First-principles data

Bi2 Mn1 O8 Sb1 in Cmmm, no. 65 was studied in r2SCAN+U, where its density of states at the Fermi energy equals 0.19 per eV per atom.

Within r2SCAN+rVV10, Bi2 In3 Mg4 in P-1, no. 2 is found to have a density of states at the Fermi energy of 0.39 per eV per atom.

Ru3Ga2Al in Cmmm was studied in r2SCAN, where its density of states at the Fermi energy equals 0.84 per eV per atom.

Ag1 Br6 Na1 Sb1 in P312, no. 149 was studied in r2SCAN+rVV10, where its density of states at the Fermi energy equals 0.59 per eV per atom.

Cs3 Eu1 P2 S8 in P2_1, no. 4 was studied in r2SCAN+rVV10, where its density of states at the Fermi energy equals 0.38 per eV per atom.

Within r2SCAN, Ge1 Pt5 Sc1 in P4/mmm, no. 123 is found to have a density of states at the Fermi energy of 0.30 per eV per atom.

Within r2SCAN, C1 Ir2 La6 in P2_1/c, no. 14 is found to have a density of states at the Fermi energy of 0.95 per eV per atom.

Within r2SCAN, Zr6RhZn5 in Immm is found to have a density of states at the Fermi energy of 0.60 per eV per atom.

Al3 Ca3 Pd1 Si2 in P-62m, no. 189 was studied in r2SCAN, where its density of states at the Fermi energy equals 0.35 per eV per atom.

Ca4 P1 Si1 in I4_1/amd, no. 141 was studied in r2SCAN, where its density of states at the Fermi energy equals 0.43 per eV per atom.

Al1 La2 Ni6 in P-3m1, no. 164 was studied in r2SCAN, where its density of states at the Fermi energy equals 0.33 per eV per atom.

Within r2SCAN, Fe2 Hf1 Pd8 in C2/m, no. 12 is found to have a density of states at the Fermi energy of 0.55 per eV per atom.

Within r2SCAN, Pd5AgP2 in Immm is found to have a density of states at the Fermi energy of 0.39 per eV per atom.

Within r2SCAN+rVV10, Ca3BiP in P2/m is found to have a density of states at the Fermi energy of 0.014 per eV per atom.

Within r2SCAN, Al1 Mo1 Nb1 Ti1 in P4mm, no. 99 is found to have a density of states at the Fermi energy of 0.40 per eV per atom.

Within r2SCAN, La2MnPt7P3 in I-4m2 is found to have a density of states at the Fermi energy of 0.40 per eV per atom.

Within r2SCAN, Ca3Ag7Ge4 in Imm2 is found to have a density of states at the Fermi energy of 0.27 per eV per atom.

Within r2SCAN, Ge2 Ir3 P2 in P2_1/c, no. 14 is found to have a density of states at the Fermi energy of 0.35 per eV per atom.

Ba1 In2 Mg9 in I4_1/amd, no. 141 was studied in r2SCAN, where its density of states at the Fermi energy equals 0.45 per eV per atom.

Within r2SCAN, Ag4 Sb1 Te1 in P4/mmm, no. 123 is found to have a density of states at the Fermi energy of 0.20 per eV per atom.

Within r2SCAN, SrCu9Si4 in I4/mcm is found to have a density of states at the Fermi energy of 0.16 per eV per atom.

Within r2SCAN, La1 Pt2 Ti1 Zn1 in I-4m2, no. 119 is found to have a density of states at the Fermi energy of 0.93 per eV per atom.

CdPtSbO6 in P-31c was studied in r2SCAN, where its density of states at the Fermi energy equals 0.41 per eV per atom.

Within r2SCAN, Ba3 N3 Ru1 in Cmcm, no. 63 is found to have a density of states at the Fermi energy of 0.18 per eV per atom.

Within r2SCAN, C3 Ti5 Zr1 in C2/m, no. 12 is found to have a density of states at the Fermi energy of 0.60 per eV per atom.

Within r2SCAN, TaMoGa in I4mm is found to have a density of states at the Fermi energy of 0.32 per eV per atom.

Hg1 Pb1 Yb1 in P6_3/mmc, no. 194 was studied in r2SCAN, where its density of states at the Fermi energy equals 0.74 per eV per atom.

Within r2SCAN, Gd10 O3 Si8 in P6/mmm, no. 191 is found to have a density of states at the Fermi energy of 0.28 per eV per atom.

Within r2SCAN, PdPtAgSb in F-43m is found to have a density of states at the Fermi energy of 0.35 per eV per atom.

Within r2SCAN, Al2 Th1 in Fd-3m, no. 227 is found to have a density of states at the Fermi energy of 0.88 per eV per atom.

Ni2 Se1 Y2 in R-3m, no. 166 was studied in r2SCAN, where its density of states at the Fermi energy equals 0.57 per eV per atom.

Au2 Sb1 Sn1 in Pmmm, no. 47 was studied in r2SCAN, where its density of states at the Fermi energy equals 0.44 per eV per atom.